With r²SCAN, we obtain for the magnesium zinc mercury sulfide Mg3Zn2HgS6 (P3m1) a lowest optical phonon at the zone centre (negative if imaginary) of 26.09 cm⁻¹. Calculations on BaCuAuF6 (C2) with HSE06 yield a lowest optical phonon at the zone centre (negative if imaginary) of 52.76 cm⁻¹. Calculations on In4 S2 Se1 Te3 (P1) (-2% biaxial strain in the (010) plane) with r²SCAN yield a lowest optical phonon at the zone centre (negative if imaginary) of 34.14 cm⁻¹. Calculations on the calcium tin fluoride Ca2SnF8 (C2/m) (on the lattice of Sr2SnF8) with PBEsol yield a lowest optical phonon at the zone centre (negative if imaginary) of 79.53 cm⁻¹. With PBEsol, we obtain for Sc2AuGa3 (P3m1) a lowest optical phonon at the zone centre (negative if imaginary) of 96.13 cm⁻¹. Calculations on TiV2CN2 (P-3m1) with HSE06 yield a lowest optical phonon at the zone centre (negative if imaginary) of 164.8 cm⁻¹. With r²SCAN, we obtain for Ti4Al3 (P6/mmm) (+1.5% shear strain between [1-100] and [0001]) a lowest optical phonon at the zone centre (negative if imaginary) of 167.6 cm⁻¹. With r²SCAN, we obtain for Al1 B1 S4 Zn1 (I-4) a lowest optical phonon at the zone centre (negative if imaginary) of 125.5 cm⁻¹, a mean lattice thermal conductivity at 300 K of 14.38 W/(m K), a lattice thermal conductivity across the c axis at 300 K of 13.08 W/(m K), a lattice thermal conductivity along the c axis at 300 K of 16.99 W/(m K) and a mean lattice thermal conductivity at 300 K with a single isotope of each element of 14.75 W/(m K). Calculations on intermetallic Ni2In3 (P-3m1) (+1% biaxial strain in the (11-20) plane) with PET-OMAD-S (machine-learned potential) yield a lowest optical phonon at the zone centre (negative if imaginary) of 105.4 cm⁻¹. Calculations on rutile-type IrO2 (+1% uniaxial strain along [100]) with PET-OMAD-S (machine-learned potential) yield a lowest optical phonon at the zone centre (negative if imaginary) of 162.4 cm⁻¹. Calculations on Ca2 H1 N2 (C2/c) (on the lattice of Ba2N2H) with PBEsol yield a lowest optical phonon at the zone centre (negative if imaginary) of -201.0 cm⁻¹. Calculations on W5Mo4 (I4/mmm) (at 2.5 GPa) with MACE-MPA-0 (machine-learned potential) yield a lowest optical phonon at the zone centre (negative if imaginary) of 115.8 cm⁻¹.